DFT results

Task: estimate the DFT-r2SCAN result for Ba3B6O11F2 (space group P21).
Answer: optical dielectric constant 2.75, ε_0 − ε_∞ 5.89, refr. index 1.66, birefringence 0.048, reflectance in the transparent region below the gap 0.061 and α_e 23.4 Å³ per formula unit

Q: What does DFT-HSE06 give for Ba2Hf3S8 (space group C2/m)?
A: The optical dielectric constant is 5.32, the refr. index is 2.31, the birefringence is 0.226, the reflectance in the transparent region below the gap is 0.156 and the α_e is 49.2 Å³ per formula unit.

Q: What does DFT-HSE06 give for YBiO4 (space group P21/c)?
A: The optical dielectric constant is 4.85, the refr. index is 2.20, the birefringence is 0.109, the reflectance in the transparent region below the gap is 0.141 and the α_e is 10.8 Å³ per formula unit.

Q: What does DFT-HSE06 give for NbOI3 (space group C2)?
A: The optical dielectric constant is 5.94, the refr. index is 2.44, the birefringence is 0.179, the reflectance in the transparent region below the gap is 0.175 and the α_e is 23.2 Å³ per formula unit.